Simulation summary

PBEsol gives Pt-site Ag in CoPtNiAl₃ [P4/mmm] (1 in 8) a substitution energy E_sub of 1.68 eV. PET-OMat-S (machine-learned potential) gives Au-site Zn (8-fold site) in Sr₃Au₉Ag₂ [C2/m] (1 in 18) a substitution energy E_sub of -0.14 eV. PBEsol gives Te-site Bi (site 3 of 5) in Pb₄Sn₂STe₅ [P3m1] (1 in 20) (remark: doubtful) a substitution energy E_sub of 1.15 eV. PET-MAD-S 1.6 (machine-learned potential) gives Al-site Ge in ScTiCu₄GaAl [P4/mmm] (1 in 4) a substitution energy E_sub of 0.65 eV. mBEEF predicts that Al-site Ge (site 2 of 4) in In₃GaAl₄P₈ [P3m1] (1 in 12) (remark: doubtful: it includes the strain energy of another functional's geometry) has a substitution energy E_sub of 2.29 eV. r2SCAN predicts that Zr-site Na (site 1 of 4) in Zr₅Te₆ [P3̄m1] (1 in 15) has a substitution energy E_sub of 0.99 eV. HSE06 predicts that Pd-site Ru in A15 V₃Pd (1 in 8) has a substitution energy E_sub of -1.18 eV. r2SCAN predicts that As-site P in RbK₂Cu₃As₂ [R3̄m] (1 in 8) has a substitution energy E_sub of -0.08 eV.